[r2SCAN+rVV10] In2 Lu1 Se6 Tl3 (#12): calculated band gap E_g = 0.3 eV
[DFT-r2SCAN] ScInAl2O6 (P-3m1): calculated band gap E_g = 3.6 eV
[r2SCANh] Ag8 N16 Nb1 P7 (#81): calculated band gap E_g = 2.7 eV
[DFT-HSE06] CdAl2O4 (cadmium aluminate) (#62): calculated band gap E_g = 4.4 eV
[r2SCAN+rVV10] Cs2 Cu2 S4 Sn1 (#70): calculated band gap E_g = 2.0 eV
[PBE0] Ac1 Cs2 F5 (#63): calculated band gap E_g = 8.2 eV
[DFT-HSE06] O4 Pt1 V1 (#109): calculated band gap E_g = 2.1 eV
[DFT-r2SCAN] Bi1 In1 La2 O7 (#91): calculated band gap E_g = 1.0 eV
[DFT-HSE06] Cs5AgP2 (P63/mmc): calculated band gap E_g = 0.8 eV
[DFT-HSE06] Ca5 K1 Sb3 (#129): calculated band gap E_g = 0.3 eV
[QSGW] O5 P1 Sb1 (#15): calculated band gap E_g = 7.4 eV
[DFT-HSE06] Na13 Nb4 O17 (#2): calculated band gap E_g = 4.2 eV
[HSE06 with spin-orbit coupling] CuHgBeAlTe4 (I-4): calculated band gap E_g = 1.5 eV
[DFT-r2SCAN] Mg1 O6 Pd1 W1 (#149): calculated band gap E_g = 1.8 eV
[DFT-HSE06] Ac2SiCl2 (P-3m1): calculated band gap E_g = 1.0 eV
[DFT-HSE06] Al2 Be1 N4 Si1 (#31): calculated band gap E_g = 6.4 eV